Sr2Au3Ga [Pmm2, orthorhombic] / r2SCAN meta-GGA / formation energy -0.76 eV per atom
Pd5AuCu2 [I4/mmm, tetragonal] / HSE06 hybrid DFT (remark: doubtful: it includes the strain energy of another functional's geometry) / formation energy -0.13 eV per atom
Mg2CdZnTe4 [Pmm2] / HSE06 hybrid DFT / formation energy -0.82 eV per atom
Ga2AlBSb4 [P-42m, tetragonal] / PET-OMat-S (machine-learned potential) / formation energy 0.08 eV per atom
Hf3Ru2Ni [P4/mmm, tetragonal] / optB88-vdW (remark: doubtful: it includes the strain energy of another functional's geometry) / formation energy -0.67 eV per atom
Ca2Co3Pt [R-3m, rhombohedral] / MACE-MPA-0 (machine-learned potential) / formation energy -0.20 eV per atom
CaZnRuSi2 [I-4m2, tetragonal] / MACE-MPA-0 (machine-learned potential) / formation energy -0.46 eV per atom
ordered CsNa0.5Li0.5Te [P-4m2, tetragonal] / GGA-PBEsol / formation energy -1.03 eV per atom
Ca2SeH2 [I4/mmm, tetragonal] / DFT-LDA / formation energy -1.35 eV per atom
InAl3 [C2/m] / PET-MAD-S 1.6 (machine-learned potential) / formation energy 0.14 eV per atom
IrCo3Al4 [P4/mmm, tetragonal] / r2SCAN meta-GGA / formation energy -0.66 eV per atom
Ta2MnRu [Fm-3m, cubic] / rMS-RPBEl / formation energy -0.29 eV per atom